Calculated properties

r2SCAN+rVV10 predicts that Sn-doped CaTiO3 perovskite (7 Sn replacing Ti per 8 f.u.) (space group P-1, single quasi-random configuration, relaxed stress-free cell) (remark: not checked against measurements) has a share of O in the valence band edge of 0.93, a share of O in the conduction band edge of 0.50, a share of Sn in the conduction band edge of 0.37 and a share of Ca in the conduction band edge of 0.09.
LAK ΔSCF on r2SCAN geometries gives the O atom (of those within 4 Å) whose 1s level changes most at an O vacancy holding one H (charge -1; with two electrons trapped on metals) in amorphous InGaZnO4 (remark: not checked against measurements; a learned potential made the glass; without the cell's charged background, about 0.2 eV higher per unit of positive charge; some sites may ionize in a larger cell; some sites aren't minima in HSE06; some sites include a lasting rearrangement of the glass; most sites are probably less stable than at charge +1) a core-level O 1s binding-energy shift (relative to its element's mean in the defect-free film, mean over the 5 sites where it's bonded to 2 In, 1 Ga and 1 Zn) of 0.22 eV, a core-level O 1s binding-energy shift (relative to its element's mean in the defect-free film, mean over the 3 sites where it's bonded to 1 In, 1 Ga and 1 Zn) of -0.54 eV and a core-level O 1s binding-energy shift (relative to its element's mean in the defect-free film, mean over the 5 sites where it's bonded to 1 In and 3 Zn) of -0.87 eV.
r2SCAN meta-GGA gives a Zn atom (bonded to 4 O; 3.47 Å from the defect) at an O vacancy holding one H (charge -1; as H on metal; the missing O was bonded to 1 In and 3 Zn; nearest metals Ga at 1.5 Å, In at 1.8 Å, Zn at 2.5 Å, Zn at 2.6 Å and Zn at 3.3 Å) in In-Ga-Zn oxide (amorphous, 1:1:4 metal atomic ratio) (remark: not checked against measurements; a learned potential made the glass; metals trap two of the electrons, and in HSE06 such forms are almost never as stable as charge +1; without the cell's charged background, about 0.2 eV higher per unit of positive charge; with the core hole its sign may differ) an initial-state Zn 1s binding-energy shift (relative to its element's mean in the defect-free film) of 0.02 eV and an initial-state Zn 1s binding-energy shift (relative to the same atom without the defect) of 0.05 eV.
PBE0-D3(BJ) gives the gas-phase reaction SiMe(OMe)3 + NH3 → SiMe(NH2)(OMe)2 + MeOH a magnitude of the transition state's imaginary frequency of 953 cm-1, a N-H distance in the transition state (breaking bond) of 1.208 Å, a Si-O distance in the transition state (breaking bond) of 2.099 Å, a O-H distance in the transition state (forming bond) of 1.261 Å and a Si-N distance in the transition state (forming bond) of 1.855 Å.
rev-vdW-DF2 on r2SCAN+rVV10 geometries gives the reaction Si-O + H2O → Si-OH + H-O of one molecule with one Si-O bond in porous organosilicate glass (SiCOH) with a CH3:Si ratio of 2:3 (Si27C18O45H54 model) (representative scissile bond of 1.62 Å, attacked Si center bearing 3 O and 1 C, departing O 2-fold coordinated by Si with a bond angle of 141°) (remark: the same calculation in r2SCAN+rVV10 missed its lab check on reaction energies; the glass is a bond-switching model) a reaction energy (from the free gas and the empty glass, negative if favourable) of 0.23 eV.
HSE06//r2SCAN+rVV10 predicts that the reaction O(surface) + 2 HBr(g) → 2 Br(surface) + H2O(g) on initially bare anatase TiO2(101), after replacing 1.7 O per nm² by 2 Br each (1.16 nm² cell) (remark: not checked against measurements) has a mean reaction energy (from zero up to this coverage) of -0.71 eV and a mean reaction energy (from 0.9 per nm² up to this coverage) of -0.69 eV.
harmonic transition-state theory on RPBE//rev-vdW-DF2 predicts that the reaction Ti(CH3CH(CH3)O)3(NH3)* → Ti(CH3CH(CH3)O)3(NH2)* + H* on N/Ti-terminated TiN(100) has a log10 of the forward rate constant in s⁻¹ (200 °C) of 6.5, a log10 of the forward rate constant in s⁻¹ (300 °C) of 7.5, a log10 of the forward rate constant in s⁻¹ (400 °C) of 8.2 and a log10 of the backward rate constant in s⁻¹ (300 °C, per site at unit coverages) of 1.3.
r2SCAN meta-GGA predicts that a F_i center in InN has a distance from the F atom to its nearest neighbour, In (charge -1) of 2.24 Å.
HSE06 on r2SCAN geometries gives an O atom (bonded to 2 In, 1 Ga and 1 Zn at 1.87 to 2.45 Å) in In-Ga-Zn oxide (amorphous, 3:1:2 metal atomic ratio) (undefected host, quenched structure no. 7) (remark: such values missed their lab check; a learned potential made the glass) a quadrupole coupling C_Q of ¹⁷O of -3.04 MHz.
a collision-limit estimate on r2SCAN-D4//PBE0-D3(BJ) gives the gas-phase reaction ZrCpF3 → ZrCpF2 + F (remark: not checked against measurements) a log10 of an upper bound on the high-pressure rate constant in s⁻¹ (200 °C) of -50.8, a log10 of an upper bound on the high-pressure rate constant in s⁻¹ (300 °C) of -38.8 and a log10 of an upper bound on the high-pressure rate constant in s⁻¹ (400 °C) of -30.4.
transition-state theory on optB88-vdW//r2SCAN+rVV10 predicts that HfCl4 adsorbed on a full inhibitor layer of (dimethylamino)trimethylsilane (bound by SiMe3(NMe2) → SiC5H14N* + ½ H2; 2.0 per nm²) on bare W(110) (1.48 nm² cell) (remark: not checked against measurements; it binds more strongly between the inhibitors; with estimated vibrations) has a log10 of the rate constant of molecular desorption in s⁻¹ (150 °C) of 11.6 and a log10 of the rate constant of molecular desorption in s⁻¹ (250 °C) of 12.6.
B3LYP-D4/C-PCM gives the second transition state for Si-N bond cleavage in the silicon nitride cluster model Si(NHSiH3)F2-NHSiH3 by H3PO4 in water (3 further explicit waters, etchant at 1 mol/L, associative path; at this point: 2 H transfers) a Si-N distance (bond to the leaving group) of 1.788 Å and a magnitude of the imaginary frequency of 568 cm-1.
r2SCAN meta-GGA gives a Ni_Zr center in ZrN [Fm-3m] (remark: not checked against measurements) a solution energy (against bulk Ni and bulk Zr) of 3.70 eV.
r2SCAN+rVV10 predicts that Si(OMe)4 adsorbed on α-cristobalite SiO2(101) with 4.9 single silanols per nm² (non-dissociative adsorption, θ = 0.61 nm⁻²) has a net Bader charge on the adsorbate of 0.05 e and a vacuum level shift on adsorption of -0.79 eV.
ωB97M-V//ωB97X-D3(BJ) gives gaseous NiCpH (name: (cyclopentadienyl)hydridonickel) (remark: not checked against measurements; the double hybrid and the other functionals disagree) a vertical electron affinity of 1.05 eV and an adiabatic electron affinity of 1.29 eV.
r2SCAN+rVV10 gives the P21/c monoclinic phase of ZrO2 with N dopants at 3.12% of anion sites and charge-neutralizing O vacancies at 1.56% of sites (relaxed lattice, Zr32O61N2 simulation cell) (remark: not checked against measurements) a shortest edge of the pseudocubic cell of 5.145 Å, a middle edge of the pseudocubic cell of 5.221 Å and a longest edge of the pseudocubic cell of 5.308 Å.